Computed values

PBEsol+DMFT predicts that tetragonal Fe7Ge (I4/mmm) has a largest lasting moment of a d shell in the paramagnet of 1.817 μB, a largest instantaneous moment of a d shell of 2.421 μB and a mass enhancement of the quasiparticles of 4.176.

PBEsol+DMFT gives FeSnPb (Ima2) (on the lattice of RuSnPb) a largest lasting moment of a d shell in the paramagnet of 1.624 μB, a largest instantaneous moment of a d shell of 2.231 μB and a mass enhancement of the quasiparticles of 3.580.